LDA run on trigonal Hf2 Se4 Te2 Zr1 (#164), +1% biaxial strain in the (0001) plane finished: theoretical band gap = 0.00 eV
optB88-vdW run on CH4N2Te (P21212) finished: theoretical band gap = 1.89 eV
BEEF-vdW run on Lu2Co3NiSi4 (I212121) finished: theoretical band gap = 0.00 eV
GW (G0W0 from r2SCAN) run on monoclinic C2F4 (perfluoroethylene) (#14), at 6 GPa finished: theoretical band gap = 9.31 eV
r²SCAN run on α-trizinc diphosphide, +2.4% uniaxial strain along [001] finished: theoretical band gap = 0.70 eV; vs measured: unstrained Zn3P2 (tetragonal, P42/nmc): band gap 1.5 eV (direct)
HSE run on double perovskite K2LiAlH6 finished: theoretical band gap = 3.49 eV
HSE06+D3(BJ) run on tetragonal Ca1 O6 Sn2 Zn3 (#99) (remark: doubtful) finished: theoretical band gap = 0.71 eV
HSE run on monoclinic Au3 Cu7 (#12) finished: theoretical band gap = 0.00 eV
HSE run on Bi4O3Te3 (R3m) finished: theoretical band gap = 0.82 eV
r²SCAN run on monoclinic Ba2 La1 Nb1 O6 (#12) finished: theoretical band gap = 3.59 eV
GGA-PBEsol run on tetragonal Fe2 Ga2 Hf2 Ir1 Rh1 (#115) finished: theoretical band gap = 0.00 eV
HSE12s run on TiW2Al5 (P4/mmm), +1% uniaxial strain along [110] finished: theoretical band gap = 0.00 eV